DFT results

## Ni₃Sn(PO₄)₄ (001) surface (Pm, No. 6), O-terminated, with P, O, 2 O and Ni beneath, from the bulk band edges
r2SCAN results
remark: The electron affinity lies outside the usual range, so it may be wrong
ionization energy: 9.62 eV

## BaZnGeSe4 (Ama2), (010) surface, ending in half a plane of Ba over Se, from the bulk band edges
HSE06 results
ionization energy: 4.51 eV

## Sr₂GeSe₂S₂ (100) surface (Ama2, No. 40), terminated by half a plane of Sr, with Se beneath, from the bulk band edges
r²SCAN+rVV10 results
ionization energy: 5.03 eV

## AgB₂S₄O₁₆ (100) surface (P-1, No. 2), O-terminated, with SO₂ beneath, from the bulk band edges
r2SCAN results
ionization energy: 8.94 eV

## magnesium thiogallate (110) surface (C2/c, No. 15), terminated by S (out of GaS), with Ga (out of GaS), S (out of GaS), Ga (out of GaS) and S beneath, from the bulk band edges
r2SCAN results
ionization energy: 6.41 eV

## SrHfV2O8 (C2/m), (11-2) surface, ending in O over O, from the bulk band edges
HSE06 results
ionization energy: 8.70 eV

## alpha-cadmium diphosphide (100) surface, Cd-terminated, with P beneath, from the bulk band edges
HSE06 results
ionization energy: 5.01 eV

## Zn3P2S8 (P-4n2), (100) surface, ending in half a plane of P2S4 over 2 S, from the bulk band edges
r2SCAN results
ionization energy: 6.51 eV

## AgIn₃P₂Se₂ (001) surface (P-4m2, No. 115), terminated by half a plane of Ag, with Se beneath, from the bulk band edges
r²SCAN+rVV10 results
ionization energy: 5.21 eV

## ilmenite-type magnesium metastannate (10-14) surface (R-3, No. 148), terminated by half a plane of O, with 2 O and MgSn beneath, from the bulk band edges
r2SCAN results
ionization energy: 7.95 eV

## ordered CuAlTe₁.₅S₀.₅ (110) surface (C2, No. 5), Cu-terminated, with Te beneath, from the bulk band edges
r²SCAN+rVV10 results
ionization energy: 4.90 eV

## MgZnMnF₆ (10-11) surface (P-31c, No. 163), F-terminated, with F and Mg beneath, from the bulk band edges
r²SCAN+U results
ionization energy: 6.50 eV

## BaLaAlTe₄ (011) surface (P2₁/m, No. 11), Te-terminated, with Ba, Te and Te beneath, from the bulk band edges
HSE06 results
ionization energy: 4.53 eV

## Ba₃Bi₂(PO₄)₄ (100) surface (C2/c, No. 15), Ba-terminated, with O beneath, from the bulk band edges
HSE06 results
ionization energy: 6.71 eV

## DyAgSe₂ (010) surface (P2₁2₁2₁, No. 19), Se-terminated, with Se and DyAg beneath, from the bulk band edges
r2SCAN results
remark: 4f levels left out
ionization energy: 6.00 eV

## manganese(II) metaphosphate (100) surface (C2/c, No. 15), O-terminated, with O and O beneath, from the bulk band edges
r²SCAN+U results
ionization energy: 7.55 eV

## ZnTi(SO₄)₃ (11-20) surface (R3c, No. 161), terminated by 3 O, with O, S and S₂O₃ beneath, from the bulk band edges
HSE06 results
ionization energy: 10.79 eV

## HfS3 (Cmcm), (130) surface, ending in S over S (out of HfS), Hf (out of HfS), S and S, from the bulk band edges
r²SCAN+rVV10 results
ionization energy: 5.83 eV

## SrCo2(AsO4)2 (P-1), (001) surface, ending in Sr over 2 O, from the bulk band edges
r²SCAN+U results
ionization energy: 4.94 eV

## MgNi₂O₄ (110) surface (I4₁/a, No. 88), terminated by half a plane of Mg, with O beneath, from the bulk band edges
r2SCAN results
ionization energy: 5.09 eV

## CuNbO₃F (010) surface (P-1, No. 2), O-terminated, with Cu beneath, from the bulk band edges
r2SCAN results
ionization energy: 7.35 eV

## Ca2HfO4 (Pbam), (111) surface, ending in 2 O over CaO, from the bulk band edges
r2SCAN results
ionization energy: 5.24 eV

## Rb₂PtAs₂ (110) surface (Cmcm, No. 63), Rb-terminated, with As and Rb beneath, from the bulk band edges
HSE06 results
remark: The ionisation energy lies outside the usual range, so it may be wrong
ionization energy: 1.97 eV

## AgRuO3 (R-3), (0001) surface, ending in Ag over 3 O, from the bulk band edges
r2SCAN results
ionization energy: 4.80 eV

## lithium tetrafluoroantimonate (110) surface (P2₁3, No. 198), F-terminated, with Li beneath, from the bulk band edges
HSE06 results
ionization energy: 8.73 eV

## mixed-valence perovskite CsAuI₃ (101) surface, terminated by half a plane of Au, with I beneath, from the bulk band edges
r²SCAN+rVV10 results
ionization energy: 5.73 eV

## Ag₂BeSiS₄ (110) surface (I-4, No. 82), terminated by half a plane of AgBe, with S beneath, from the bulk band edges
HSE06 results
ionization energy: 6.47 eV

## Ca₂ScMoO₆ (001) surface (P2₁/c, No. 14), Ca₂O₂-terminated, with 2 O beneath, from the bulk band edges
r²SCAN+U results
ionization energy: 3.07 eV

## C₁₈H₁₆CdN₁₄O₂ (2-10) surface (P-1, No. 2), H-terminated, with H₃N beneath, from the bulk band edges
HSE06 results
ionization energy: 6.69 eV

## Dy₂O₂(CN₂) (P-3m1, No. 164), (0001) surface, O-terminated, with Dy beneath, from the bulk band edges
r2SCAN results
remark: 4f levels left out
ionization energy: 6.24 eV

## Zn₂Fe(PO₄)₂·4H₂O (001) surface (P2₁/c, No. 14), terminated by O (out of PO), with O, H, P (out of PO) and H beneath, from the bulk band edges
r²SCAN+U results
ionization energy: 6.47 eV

## GdTa₃O₉ (10-1) surface (P2₁/m, No. 11), Gd-terminated, with 2 O beneath, from the bulk band edges
r2SCAN results
ionization energy: 6.33 eV